Simulation summary

## Sc2SiSe (R-3m)
LAK results
calculated band gap: 0.0 eV

## VHfPtSe6 (P3m1)
rev-vdW-DF2 results
density: 7.480 g/cm³
avg. NN distance r_NN: 2.573 Å
a: 3.663 Å
c: 17.16 Å
average nearest-neighbor distance at the 6-coordinate Hf site: 2.661 Å

## InLaNa2Se4 (P2/m)
r2SCAN-L results
conduction-band effective mass: 0.17 m_0

## Pb2Se3 (R-3c), -0.5% biaxial strain in the (0001) plane
r2SCAN+rVV10 results
calculated band gap: 0.0 eV

## BeMnTe2 (I-42d)
HSE06 results
calculated band gap: 2.9 eV

## K2Te5 (C2/m)
LDA results
shear modulus (VRH average): 8.91 GPa
E_VRH: 23.97 GPa
isotropic Poisson ratio (VRH): 0.346
longitudinal wave speed c_L in a polycrystal: 2.772 km/s
speed of sound (shear waves, polycrystal): 1.345 km/s
Debye temperature from elastic constants: 138.2 K

## Pb5SnSe6 (P-3m1)
PBEsol results
remark: doubtful: it includes the strain energy of another functional's geometry
ΔH_f: -0.6 eV/atom

## Mn2Mg2S3Se (Cm), uniaxially strained by +3% along [001]
MS2 results
maximum local spin moment: 4.353 μB

## Au7Co (Fm-3m)
PET-OMat-S (machine-learned potential) results
remark: not the ground state
shear modulus (VRH average): 16.12 GPa
E_VRH: 46.52 GPa
C11: 146.3 GPa
C12: 131.1 GPa
C44: 26.48 GPa
isotropic Poisson ratio (VRH): 0.443

## Ta3B2 (P4/mbm)
SG4 results
calculated band gap: 0.0 eV

## La5Sn4 (C2/m)
HISS results
calculated band gap: 0.0 eV

## C8H8O2Se2 (P-1), on the lattice of C8H8O2S2
HSE06+D3 results
calculated E_g^dir: 1.874 eV

## Ni3LiC (Pm-3m)
MS-PBEl results
ΔH_f: 0.0 eV/atom

## W5V4 (C2/m)
SOGGA11 results
N(E) within ~0.2 eV of E_F: 0.704 states/eV per atom

## Ni2Fe7 (P-3m1), ε_biax = +3.6% in the (0001) plane, all other strains zero
BEEF-vdW results
net magnetic moment μ: 2.2 μB/atom

## IrCuNi2Al4 (R-3m)
PBEsol results
calculated band gap: 0.0 eV

## Ru7Ir5 (P3m1)
AM05 results
remark: doubtful: it includes the strain energy of another functional's geometry
ΔH_f: 0.0 eV/atom

## Bi2Se3 (P31c), ε_biax = +2% in the (10-10) plane, all other strains zero
r2SCAN+rVV10 results
harmonic mean of the directional hole effective masses: 1.188 m_0
measured: unstrained Bi2Se3 (R-3m): hole mass 0.12 m_e

## In2Ba3Se6 (I4/mmm)
MACE-MPA-0 (machine-learned potential) results
ΔH_f: -1.3 eV/atom

## HgAgCuSiSe2Te2 (C2)
HSE06 results
ΔH_f: -0.3 eV/atom

## CoLa2CaSrTe2O12 (R3)
r2SCAN50 results
calculated band gap: 8.0 eV

## antiperovskite Co4N, uniaxially strained by +1% along [001]
MS-PBEl results
net magnetic moment μ: 1.3 μB/atom

## Pt4Al (I4/m)
PBEsol results
calculated band gap: 0.0 eV

## NbCsRb2O4 (I-42m)
HSE06 results
volume: 25 A^3/atom

## Fe2Co3Pd4 (C2/m)
HISS results
net magnetic moment μ: 1.5 μB/atom

## Sc3Cd2In (P4/mmm), -1.2% biaxial strain in the (100) plane
PBEsol results
calculated band gap: 0.0 eV

## CdAs2 (I4_122), (110) in-plane biaxial strain of +1%
HSE06 results
lattice strain Δd/d_0 of the (110) planes: -0.554 %

## FeWV6 (Amm2)
HSE06 results
N(E) within ~0.2 eV of E_F: 0.714 states/eV per atom

## Cd8IrCu3 (Pm-3m)
r2SCAN+SOC results
N(E) within ~0.4 eV of E_F: 0.383 states/eV per atom

## SnRhZrLi (F-43m)
LDA results
bulk modulus: 147 GPa

## Ba3HfZr2P6 (C2/m)
HSE06 results
ΔH_f: -1.3 eV/atom

## Sb2S3, atomically thin sheet
HSE06@PBE results
remark: doubtful: the cells may differ in a second way, such as a distortion that only some of them made, so their differences needn't come from the stated change
calculated E_g^dir: 2.144 eV